Cs2TiBr4Cl2 (space group C2/m) / r2SCAN+rVV10 / electron density-of-states effective mass 5.4 mₑ / effective density of states for electrons at T = 300 K 3.1e+20 cm^-3 / CB1–CB2 separation 0.03 eV / mh* 2.4 mₑ / effective hole mass for density of states calculations 6.1 mₑ / VB effective density of states at 300 K 3.8e+20 cm^-3
CaAg2PdF6 (calcium silver palladium fluoride) (space group No. 12) / DFT (r2SCAN) / electron density-of-states effective mass 20 mₑ / effective density of states for electrons at T = 300 K 2.2e+21 cm^-3 / CB1–CB2 separation 0.67 eV / mh* 7.3 mₑ / effective hole mass for density of states calculations 14 mₑ / VB effective density of states at 300 K 1.3e+21 cm^-3
Cs2HfCl2F4 (space group C2/m) / r2SCAN+rVV10 / electron density-of-states effective mass 4.3 mₑ / effective density of states for electrons at T = 300 K 2.2e+20 cm^-3 / CB1–CB2 separation 0.00 eV / mh* 3.7 mₑ / effective hole mass for density of states calculations 7.7 mₑ / VB effective density of states at 300 K 5.4e+20 cm^-3
SbPoBr (space group No. 156) / r2SCAN+rVV10 / electron density-of-states effective mass 0.11 mₑ / effective density of states for electrons at T = 300 K 9.7e+17 cm^-3 / CB1–CB2 separation 0.91 eV / mh* 0.24 mₑ / effective hole mass for density of states calculations 0.23 mₑ / VB effective density of states at 300 K 2.8e+18 cm^-3
C12H12F5NO4Ti (space group No. 2) / r2SCAN+rVV10 / electron density-of-states effective mass 19 mₑ / effective density of states for electrons at T = 300 K 2e+21 cm^-3 / CB1–CB2 separation 0.14 eV / mh* 22 mₑ / effective hole mass for density of states calculations 10 mₑ / VB effective density of states at 300 K 8.5e+20 cm^-3
MnHfTaO6 (manganese hafnium tantalum oxide) (space group No. 102) / r2SCAN+U / electron density-of-states effective mass 14 mₑ / effective density of states for electrons at T = 300 K 1.4e+21 cm^-3 / energy separation to the next conduction band of the same spin 0.00 eV / mh* 4.7 mₑ / effective hole mass for density of states calculations 9.6 mₑ / VB effective density of states at 300 K 7.5e+20 cm^-3
KMnAlH6 (potassium manganese aluminum hydride) (space group No. 187) / DFT (r2SCAN) / electron density-of-states effective mass 4.3 mₑ / effective density of states for electrons at T = 300 K 2.2e+20 cm^-3 / energy separation to the next conduction band of the same spin 0.34 eV / mh* 3.7 mₑ / effective hole mass for density of states calculations 7.1 mₑ / VB effective density of states at 300 K 4.8e+20 cm^-3
Y2MnO2Se2 (space group C2/m) / DFT (r2SCAN) / electron density-of-states effective mass 2.0 mₑ / effective density of states for electrons at T = 300 K 7.1e+19 cm^-3 / energy separation to the next conduction band of the same spin 0.06 eV / mh* 1.5 mₑ / effective hole mass for density of states calculations 3.1 mₑ / VB effective density of states at 300 K 1.4e+20 cm^-3
C17H9ClO3 (space group No. 2) / r2SCAN+rVV10 / electron density-of-states effective mass 6.7 mₑ / effective density of states for electrons at T = 300 K 4.4e+20 cm^-3 / CB1–CB2 separation 0.05 eV / mh* 8.6 mₑ / effective hole mass for density of states calculations 12 mₑ / VB effective density of states at 300 K 1e+21 cm^-3
CsAg2CrCl8 (space group P-1) / r2SCAN+U+rVV10 / electron density-of-states effective mass 12 mₑ / effective density of states for electrons at T = 300 K 1.1e+21 cm^-3 / energy separation to the next conduction band of the same spin 0.11 eV / mh* 4.9 mₑ / effective hole mass for density of states calculations 7.9 mₑ / VB effective density of states at 300 K 5.6e+20 cm^-3
Rb3CeU2Se6 (space group C2/m) / r2SCAN+rVV10 / electron density-of-states effective mass 0.77 mₑ / effective density of states for electrons at T = 300 K 1.7e+19 cm^-3 / energy separation to the next conduction band of the same spin 0.18 eV / absolute energy difference between the majority- and minority-spin conduction band edges 0.36 eV / mh* 3.6 mₑ / effective hole mass for density of states calculations 6.0 mₑ
Sr2WO5 (strontium tungsten oxide) (space group No. 62) / DFT (r2SCAN) / electron density-of-states effective mass 4.9 mₑ / effective density of states for electrons at T = 300 K 2.7e+20 cm^-3 / CB1–CB2 separation 0.00 eV / mh* 4.1 mₑ / effective hole mass for density of states calculations 6.4 mₑ / VB effective density of states at 300 K 4e+20 cm^-3